Calculated properties

compound, space group, functional, remark, E_form [eV per atom]
PtAlSn, F-43m, TPSS, -, -0.61
Ba₃SrCu₂O₄Se₂, I4mm, HSE, -, -1.83
Hf₂ZrTiN₄, Pmm2, GGA-PBEsol, -, -1.88
Sn₂SiGe₃, P3m1, PET-MAD-S 1.6 (machine-learned potential), -, 0.08
cadmium gallium telluride, R-3m, optB86b-vdW, doubtful: it includes the strain energy of another functional's geometry, -0.24
Co2Al3, P-3m1, AM05, -, -0.43
Hf₂MoVN₂, Pm, GGA-PBEsol, -, -1.03
ScZrAl₄, F-43m, GGA-PBEsol, -, -0.52